| crystal | case | method | remark | IR intensity per cell with the field normal to the surface [km/mol] |
|---|---|---|---|---|
| amorphous HfO2 with a surface OH density of 6.7 nm⁻² | band of the symmetric Mo-O stretch of O bonded to Hf and Mo (mixed with the bend of OH bonded to two Hf; 2 modes per cell) at the reacting site after the step O-H* + MoO2Cl2 → O-MoO2Cl* + HCl, 1.2 nm² supercell | r²SCAN+rVV10 | not checked against measurements; one small patch, and a learned potential made the glass; the product may have lower forms | 130 |